* clean (010)-oriented NiSi surface (Pnma convention, b shorter than a and c), surface Si atom (bonded to 4 Ni and Si, and to F of the adsorbate; 0.1 Å above the adsorbate-free surface's top heavy atom) beside reacted hexafluorobutadiene (split into C4F5 (on Ni and Si) and F (on Si)), at a coverage of 0.89/nm²: RPBE ΔSCF on r²SCAN+rVV10 geometries (remark: its lab check passed, but had no case like this; the thin slab distorts; the surface is metastable, as it has a lower form; other products may be lower) core-level Si 2p3/2 binding energy (from the Fermi level, calibrated to one measured line) 100.24 eV, core-level Si 2p3/2 binding-energy shift (relative to the substrate's own line) 0.57 eV
* bare (100)-oriented silicon surface with asymmetric dimers in a primitive (2×2) pattern, surface Si atom (bonded to 3 Si, and to Si of the adsorbate; 0.3 Å below the adsorbate-free surface's top heavy atom) beside reacted SiH3Cl (split into SiH3 (on Si) and Cl (on Si)), at a coverage of 0.85/nm²: r²SCAN ΔSCF on r²SCAN+rVV10 geometries (remark: its lab check passed, but had no case like this; other products may be lower) core-level Si 2p3/2 binding energy (from the vacuum level of the adsorbate-free surface, calibrated to one measured line) 104.37 eV, core-level Si 2p3/2 binding-energy shift (relative to the substrate's own line) 0.12 eV, initial-state part of the Si 2p3/2 shift (relative to the substrate's own line) 0.01 eV, final-state (screening) part of the Si 2p3/2 shift (relative to the substrate's own line) 0.11 eV
* NH2/NH-terminated β-Si3N4(0001) with 6.0 NH2 nm⁻² and 6.0 NH nm⁻², Si atom (in Cl5Si2; bonded to 3 Cl and Si) of the adsorbed product of the step N-H* + Si2Cl6 → N-Si(SiCl3)Cl2* + HCl (SiCl3 = trichlorosilyl), at a coverage of 0.67/nm²: r²SCAN ΔSCF on r²SCAN+rVV10 geometries (remark: its lab check passed, but had no case like this; the product may have lower forms) core-level Si 2p3/2 binding energy (from the vacuum level of the adsorbate-free surface, calibrated to one measured line) 107.42 eV, core-level Si 2p3/2 binding-energy shift (relative to the substrate's own line) 2.75 eV, initial-state part of the Si 2p3/2 shift (relative to the substrate's own line) 2.66 eV, final-state (screening) part of the Si 2p3/2 shift (relative to the substrate's own line) 0.09 eV
* dried a-SiO2 with strained, exposed Si atoms and 1.4 free OH groups per nm², Si atom (in C4H13N2Si; bonded to H and 2 N, and to O of the surface) of reacted SiH(NMe2)3 (split into C4H13N2Si (on O) and C2H6N (on Si)), at a coverage of 0.69/nm²: PBEsol ΔSCF on r²SCAN+rVV10 geometries (remark: its lab check passed, but had no case like this; one small patch, and a learned potential made the glass; the surface is metastable, as it has a lower form; other products may be lower) core-level Si 2p3/2 binding energy (from the vacuum level of the adsorbate-free surface, calibrated to one measured line) 107.00 eV, core-level Si 2p3/2 binding-energy shift (relative to the substrate's own line) -1.57 eV